Q: What does r2SCAN molecular dynamics give for the recoil ejection of CuF from the surface of F/Cu(111) at a coverage of 4.6 atoms/nm² (kick along the outward normal to the group CuF as a whole with ligands that it shared with its neighbours, which has 9 Cu-Cu and 2 F-Cu bonds to the surface and whose Cu lies 1.45 Å below the highest atom, 0.66 nm² cell at 0 K, one trajectory after a recoil of 5.387 eV) (remark: may be off, as the trajectory didn't conserve energy well)?
A: The kinetic energy of the CuF along the normal (at 15.4 fs) is 4.75 eV, the kinetic energy of the CuF along the normal (at 30.9 fs) is 3.87 eV, the kinetic energy of the CuF along the normal (at 50.48 fs) is 2.97 eV, the kinetic energy of the CuF along the normal (at 70.04 fs) is 2.17 eV, the kinetic energy of the CuF along the normal (at 92.92 fs) is 1.49 eV and the kinetic energy of the CuF along the normal (at 122.34 fs) is 1.09 eV.